the gas-phase reaction AsMe2(SiMe3) → AsMe2 + SiMe3 by a collision-limit estimate on CCSD(T)//PBE0-D3(BJ) (remark: not checked against measurements) → log10 k_∞ (s⁻¹), upper bound, 200 °C -11.7, log10 k_∞ (s⁻¹), upper bound, 300 °C -6.4, log10 k_∞ (s⁻¹), upper bound, 400 °C -2.6
gas-phase reaction BrF3 → BrF2 + F by a collision-limit estimate on CCSD(T)//PBE0-D3(BJ) (remark: not checked against measurements) → log10 k_∞ (s⁻¹), upper bound, 200 °C -7.9, log10 k_∞ (s⁻¹), upper bound, 300 °C -3.5, log10 k_∞ (s⁻¹), upper bound, 400 °C -0.5
the gas-phase reaction [Ge(OtBu)2]2 → 2 Ge(OtBu)2 by a collision-limit estimate on PBE0-D3(BJ) (remark: not checked against measurements) → log10 k_∞ (s⁻¹), upper bound, 200 °C 10.0, log10 k_∞ (s⁻¹), upper bound, 300 °C 11.9
gas-phase reaction ScCp2(SiH3) → ScCp2 + SiH3 by a collision-limit estimate on CCSD(T)//PBE0-D3(BJ) (remark: not checked against measurements) → log10 k_∞ (s⁻¹), upper bound, 200 °C -10.1, log10 k_∞ (s⁻¹), upper bound, 300 °C -5.2, log10 k_∞ (s⁻¹), upper bound, 400 °C -1.9
the gas-phase reaction Al(NMe2)3 → Al(NMe2)2 + NMe2 by a collision-limit estimate on ωB97M(2)//PBE0-D3(BJ) (remark: not checked against measurements) → log10 k_∞ (s⁻¹), upper bound, 200 °C -22.5, log10 k_∞ (s⁻¹), upper bound, 300 °C -15.0, log10 k_∞ (s⁻¹), upper bound, 400 °C -9.7
gas-phase reaction GeMe2Cl2 → GeMe2Cl + Cl by a collision-limit estimate on ωB97M(2)//PBE0-D3(BJ) (remark: not checked against measurements) → log10 k_∞ (s⁻¹), upper bound, 200 °C -29.0, log10 k_∞ (s⁻¹), upper bound, 300 °C -20.9, log10 k_∞ (s⁻¹), upper bound, 400 °C -15.2
gas-phase reaction Hf(NMe2)3(NSi2H6) → Hf(NMe2)3 + NSi2H6, NSi2H6: disilylamido by a collision-limit estimate on ωB97M-V//PBE0-D3(BJ) (remark: not checked against measurements) → log10 k_∞ (s⁻¹), upper bound, 200 °C -35.0, log10 k_∞ (s⁻¹), upper bound, 300 °C -25.4, log10 k_∞ (s⁻¹), upper bound, 400 °C -18.8
the gas-phase reaction Mo(PF3)3 → Mo(PF3)2 + PF3 by a collision-limit estimate on ωB97M(2)//PBE0-D3(BJ) (remark: not checked against measurements; a ground state's spin is unsure) → log10 k_∞ (s⁻¹), upper bound, 200 °C -8.9, log10 k_∞ (s⁻¹), upper bound, 300 °C -3.7, log10 k_∞ (s⁻¹), upper bound, 400 °C -0.1
gas-phase reaction IrCp(CO)(PH3) → IrCp(CO) + PH3 by a collision-limit estimate on r²SCAN-D4//PBE0-D3(BJ) (remark: not checked against measurements; a ground state's spin is unsure) → log10 k_∞ (s⁻¹), upper bound, 200 °C -7.6, log10 k_∞ (s⁻¹), upper bound, 300 °C -3.1, log10 k_∞ (s⁻¹), upper bound, 400 °C 0.1
gas-phase reaction ZrBr(OMe)3 → Zr(OMe)3 + Br by a collision-limit estimate on r²SCAN-D4//PBE0-D3(BJ) (remark: not checked against measurements) → log10 k_∞ (s⁻¹), upper bound, 200 °C -30.4, log10 k_∞ (s⁻¹), upper bound, 300 °C -22.0, log10 k_∞ (s⁻¹), upper bound, 400 °C -16.1
gas-phase reaction BiMe → Bi + Me by a collision-limit estimate on ωB97M-V//PBE0-D3(BJ) (remark: not checked against measurements) → log10 k_∞ (s⁻¹), upper bound, 200 °C -3.0, log10 k_∞ (s⁻¹), upper bound, 300 °C 0.3, log10 k_∞ (s⁻¹), upper bound, 400 °C 2.6
the gas-phase reaction AuCl(CNMe) → AuCl + CNMe, CNMe: methyl isocyanide by a collision-limit estimate on r²SCAN-D4//PBE0-D3(BJ) (remark: not checked against measurements) → log10 k_∞ (s⁻¹), upper bound, 200 °C -14.3, log10 k_∞ (s⁻¹), upper bound, 300 °C -8.7, log10 k_∞ (s⁻¹), upper bound, 400 °C -4.7